With r2SCAN meta-GGA, we obtain for BaWO4 in P21/m a nearest neighbours (W–O) of 1.78 Å and a nearest neighbours (Ba–O) of 2.64 Å.

With r2SCAN meta-GGA, we obtain for beta-Mg2P2O7 in C2/m a nearest neighbours (P–O) of 1.52 Å and a nearest neighbours (Mg–O) of 2.05 Å.

Calculations on AgInW<sub>2</sub>O<sub>8</sub> (silver indium tungsten oxide) in P2/c, No. 13 with r2SCAN meta-GGA yield a nearest neighbours (W–O) of 1.73 Å, a nearest neighbours (In–O) of 2.09 Å and a nearest neighbours (Ag–O) of 2.38 Å.

With r2SCAN meta-GGA, we obtain for Zn2SiO4 in Pbca a nearest neighbours (Si–O) of 1.63 Å and a nearest neighbours (Zn–O) of 1.93 Å.

With r2SCAN meta-GGA, we obtain for CuScSeS in C2/m, No. 12 a nearest neighbours (Cu–S) of 2.30 Å, a nearest neighbours (Cu–Se) of 2.41 Å and a nearest neighbours (Sc–S) of 2.56 Å.

Calculations on Y<sub>2</sub>Bi<sub>2</sub>O<sub>7</sub> in Cm, No. 8 with r2SCAN meta-GGA yield a nearest neighbours (Bi–O) of 2.05 Å and a nearest neighbours (Y–O) of 2.20 Å.

Calculations on SmBO3 in P-1 with r2SCAN meta-GGA yield a nearest neighbours (B–O) of 1.35 Å and a nearest neighbours (Sm–O) of 2.29 Å.

Calculations on Sc<sub>6</sub>SbS<sub>4</sub> in Cmcm, No. 63 with r2SCAN meta-GGA yield a nearest neighbours (Sc–S) of 2.49 Å and a nearest neighbours (Sc–Sb) of 2.89 Å.

Calculations on Ta(NH<sub>3</sub>)<sub>3</sub>F<sub>5</sub> in P2<sub>1</sub>/c, No. 14 with r2SCAN+rVV10 yield a nearest neighbours (N–H) of 1.02 Å, a nearest neighbours (H–F) of 1.86 Å and a nearest neighbours (Ta–F) of 1.94 Å.

Calculations on Ba2Ir3O8 in C2/m with r2SCAN meta-GGA yield a nearest neighbours (Ir–O) of 1.99 Å and a nearest neighbours (Ba–O) of 2.54 Å.

Calculations on In<sub>3</sub>Cr<sub>2</sub>Cl<sub>9</sub> in P6<sub>3</sub>/mmc, No. 194 with r2SCAN+U+rVV10 yield a nearest neighbours (Cr–Cl) of 2.29 Å and a nearest neighbours (In–Cl) of 3.15 Å.

Calculations on rammelsbergite (nickel diarsenide) with r2SCAN meta-GGA yield a nearest neighbours (Ni–As) of 2.35 Å.